Computed values

| compound | symmetry | case | theory | remark | result | lab value |
|---|---|---|---|---|---|---|
| FGaS | Pnnm | Sb replacing S (Sb_S), 1 in 8 | DD-r2SCANH | - | theoretical widest gap near the Fermi level 2.357 eV; theoretical gap between filled and empty levels 2.357 eV; net spin moment of the cell 1 μB; largest spin moment on one atom 0.556 μB | - |
| Br4MnRb2 | I4/mmm | Se replacing Br (Se_Br) (next to 1 Mn), 1 in 16 | DFT-HSE06 | doubtful: the run may have ended in a false, metastable or unconverged electronic or spin state | theoretical widest gap near the Fermi level 2.386 eV; theoretical gap between filled and empty levels 1.456 eV | - |
| Na2ScSe4Y | P2/m | neutral Y-on-Na antisite defect (Y_Na) (site 1 of 2), 32-atom cell | DFT-HSE06 | - | theoretical widest gap near the Fermi level 2.125 eV; theoretical gap between filled and empty levels 0.000 eV | - |
| As2Ga5In2Sb5 | Imm2 | P replacing As (P_As), 1 in 4 | DFT-HSE06 | - | theoretical widest gap near the Fermi level 0.308 eV; theoretical gap between filled and empty levels 0.308 eV | - |
| cotunnite HfO2 | Pnma | - | OFR2 | - | theoretical widest gap near the Fermi level 3.462 eV; theoretical gap between filled and empty levels 3.462 eV | HfO2 (phase not stated): band gap = 5.65 eV (300 K) |
| Li4Ca3Si2N6 | C2/m | neutral N vacancy (4-fold site), 30-atom cell | DFT-PBEsol | - | theoretical widest gap near the Fermi level 1.583 eV; theoretical gap between filled and empty levels 0.048 eV | - |
| Cd2S3Se2Zn3 | Cm | neutral S vacancy (V_S) (next to 1 Cd and 3 Zn), 30-atom cell | DD-RSH-CAM | - | theoretical widest gap near the Fermi level 2.236 eV; theoretical gap between filled and empty levels 2.236 eV | - |
| CuC2N3 | Cmcm | Co substituting for Cu, 1 in 8 | rVV10 | - | theoretical widest gap near the Fermi level 0.595 eV; theoretical gap between filled and empty levels 0.595 eV | - |